Computed values

Compound; Symmetry; Case; Method; Electron affinity [eV]
Ga2AlAsSb2(11-20) slab; P3m1; t_film = 4.3 Å; vdW-DF-cx; 3.87